## Ba2Ir3PtSn4 (P-4m2)
r²SCAN results
density: 10.7 g/cm³

## SrCaGa (I4mm)
r²SCAN results
quadrupole coupling size (Ca): 0.769 MHz
highest NQR line (Ca): 0.165 MHz
field gradient Vzz (Ga): -2.03 ×10²¹ V/m²
field gradient's asymmetry (Ga): 0.00
quadrupole coupling size (Ga): 8.38 MHz
highest NQR line (Ga): 4.19 MHz

## Rh₂GaAl₈ (C2/m)
r²SCAN results
colour CIELAB (L*): 82
colour CIELAB (a*): 1
colour CIELAB (b*): -2
colour CIELAB (C*): 3

## ScTaV2O6 (R3)
r2SCAN+U results
electrons per atom (filled shells, Sc 3d): 1.2
band centre from the valence band top (filled shells, Sc 3d): -5.36 eV
electrons per atom (filled shells, Ta 5d): 2.4
band centre from the valence band top (filled shells, Ta 5d): -6.51 eV
electrons per atom (filled shells, V 3d): 3.4
band centre from the valence band top (filled shells, V 3d): -1.27 eV

## ScTaO4 (C2/c)
r²SCAN results
bulk over shear modulus: 2.49
longitudinal sound speed: 6.03 km/s
transverse sound speed: 3.08 km/s
mean sound speed: 3.45 km/s
Debye temperature: 462 K
minimum lattice thermal conductivity: 1.4 W/(m K)

## BaAg₂GaSe₄ (I222)
r2SCAN+rVV10 results
interband ε2 (0.5 eV): 12
interband ε2 (0.75 eV): 7.8
interband ε2 (1 eV): 5.6
interband ε2 (1.25 eV): 3.6
interband ε2 (1.5 eV): 3.4
interband ε2 (2 eV): 2.0

## ScZr4Ti (C2/c)
r²SCAN results
permittivity at 633 nm (ε1): -2.3
permittivity at 633 nm (ε2): 27

## K₃PmY₂S₆ (C2/m)
r2SCAN+rVV10 shifted to the HSE06 gap results
refractive index at long wavelengths: 2.15
electronic permittivity: 4.63
refractive index at 589 nm: 2.25
birefringence at long wavelengths: 0.102
birefringence at 589 nm: 0.128
Abbe number: 15

## BaCuMg2Se4 (Cmcm)
r²SCAN results
permittivity at 633 nm (ε1): 3.8
permittivity at 633 nm (ε2): 1.7

## Mg₂In₂Se₅ (P-3m1)
r2SCAN+rVV10 results
electrons per atom (filled shells, In 5s): 1.0
band centre from the valence band top (filled shells, In 5s): -6.29 eV
electrons per atom (filled shells, In 5p): 1.6
electrons per atom (filled shells, Se 4p): 4.9
band centre from the valence band top (filled shells, Se 4p): -2.19 eV

## CuReBr6 (C2/m)
r2SCAN+rVV10 results
sizes of spin moments (with spin-orbit coupling, Cu): 0.42 μB
sizes of spin moments (with spin-orbit coupling, Re): 1.74 μB

## Rb₄PdP₂Se₈ (P-1)
r2SCAN+rVV10 results
electrons per atom (filled shells, Rb 4p): 6.0
band centre from the valence band top (filled shells, Rb 4p): -10.50 eV
electrons per atom (filled shells, Pd 4d): 9.0
band centre from the valence band top (filled shells, Pd 4d): -2.20 eV
electrons per atom (filled shells, P 3p): 2.9
electrons per atom (filled shells, Se 4p): 4.6